Simulation summary

Bi₄SiGeO₁₀ (Cm, no. 8) was studied in HSE (remark: doubtful: it includes the strain energy of another functional's geometry), where its alloy formation enthalpy from the Cmc21 parent compounds Bi₂SiO₅ and Bi₂GeO₅ equals 2.413 meV atom⁻¹.
Within r²SCAN, Al at the Zn position (9-fold site) in Pt-Zn-Sn compound Pt₂Zn₃Sn₂ (P6₃/mmc, no. 194) (on 1 of 18 sublattice sites) is found to have a substitution energy of -0.6 eV.